DFT results

Task: estimate the LDA result for monoclinic Zr$_2$Hf$_2$Se$_7$Te in Pm (remark: doubtful: it includes the strain energy of another functional's geometry).
Answer: enthalpy of formation -1.26 eV/atom

Task: estimate the MACE-MPA-0 (machine-learned potential) result for La2MnCoSi6 in Amm2.
Answer: aggregate shear-wave velocity V$_S$ 3.266 km/s and Debye temperature derived from elastic moduli 418.9 K

Task: estimate the LDA result for α-MnSe in Fm$\bar{3}$m (remark: not the ground state).
Answer: computed band gap 0.00 eV
As measured, it has a band gap of 2.5 eV (NaCl type).

Task: estimate the mBEEF result for monoclinic BiCd$_2$Ag$_3$O$_6$ in C2/m (-3% biaxial strain in the (010) plane).
Answer: volume per atom 15.7 Å^3/atom

Q: What does r2SCAN give for cubic Ca$_6$GeO$_8$ in Fm$\bar{3}$m?
A: The volume per atom is 14.0 Å^3/atom.

Q: What does PBEsol give for trigonal Zn$_5$MgS$_4$Se$_2$ in P3m1 (+1% biaxial strain in the (0001) plane)?
A: The static k value is 9.2.

Q: What does HSE06 give for Cs2ThBr2I4 in C2/m?
A: The computed min. direct gap is 4.174 eV.

Task: estimate the r2SCAN result for tetragonal TaNO in I4$_1$md (-3% biaxial strain in the (001) plane).
Answer: strain along the (001) plane normal 4.605 %

Task: estimate the B1WC result for rhombohedral Ag$_3$Rb$_2$FrP$_2$ in R$\bar{3}$m.
Answer: computed band gap 2.10 eV

Q: What does LDA give for rhombohedral CdSb$_2$PbO$_6$ in R3?
A: The volume per atom is 14.7 Å^3/atom.

Task: estimate the MACE-MPA-0 (machine-learned potential) result for Ni2HfGe2 in I4/mmm.
Answer: enthalpy of formation -0.49 eV/atom

Q: What does PBEsol give for orthorhombic InScY$_2$N$_4$ in Cmmm (at 5 GPa)?
A: The volume per atom is 12.8 Å^3/atom.

Q: What does PBEsol give for Ca4Sc6O13 in I-43m?
A: The lowest ω$_{opt}$(Γ) (< 0 if imaginary) is 50.33 cm⁻¹, the orientationally averaged electronic relative permittivity ε$_r$,∞ is 3.214, the n$_∞$ (orientational average) is 1.793 and the birefringence Δn (n$_e$ − n$_o$) is 0.000.

Task: estimate the LDA result for hexagonal GaKSi in P6$_3$/mmc (remark: without LO-TO splitting).
Answer: highest-frequency Γ mode without LO–TO splitting 391 cm⁻¹

Q: What does MACE-MPA-0 (machine-learned potential) give for quaternary Heusler CoFeMnSi?
A: The bulk modulus is 184 GPa.

Q: What does r2SCAN give for tetragonal AgLi$_2$SbS$_4$ in I$\bar{4}$2m?
A: The lowest ω$_{opt}$(Γ) (< 0 if imaginary) is 53.00 cm⁻¹, the orientationally averaged electronic relative permittivity ε$_r$,∞ is 5.345 and the n$_∞$ (orientational average) is 2.312.

Task: estimate the r2SCAN result for hexagonal Ru$_6$Ge$_2$Si in P$\bar{6}$.
Answer: volume per atom 14.0 Å^3/atom

Q: What does r2SCAN+D3(BJ) give for rhombohedral Ag$_5$H$_4$F in R$\bar{3}$m (remark: doubtful: the gap is so narrow that the bands may be inverted)?
A: The electron band mass is 0.07 m_0.

Q: What does PBEsol give for BaSrCa2As2O in I4mm (on the lattice of BaSrCa2Sb2O) (remark: without LO-TO splitting)?
A: The highest-frequency Γ mode without LO–TO splitting is 299 cm⁻¹.

Q: What does PET-MAD-S 1.6 (machine-learned potential) give for monoclinic BaCF in C2/m?
A: The bulk modulus is 48 GPa.

Q: What does EAM (force field) give for Pt4AgTiCu4 in Pmmm (-3% biaxial strain in the (100) plane) (remark: doubtful: it relaxed to a cell whose proportions differ from the given one's by over 8%; without LO-TO splitting)?
A: The highest-frequency Γ mode without LO–TO splitting is 278 cm⁻¹.

Task: estimate the HSE06 result for stannite ZnAg$_2$GeSe$_4$.
Answer: computed min. direct gap 0.821 eV

Q: What does rVV10 give for rhombohedral LuHBr in R$\bar{3}$m?
A: The volume per atom is 19.0 Å^3/atom.

Q: What does r2SCAN give for GaVO4 in I-4?
A: The lowest ω$_{opt}$(Γ) (< 0 if imaginary) is 83.29 cm⁻¹, the orientationally averaged electronic relative permittivity ε$_r$,∞ is 2.787, the n$_∞$ (orientational average) is 1.669 and the birefringence Δn (n$_e$ − n$_o$) is 0.014.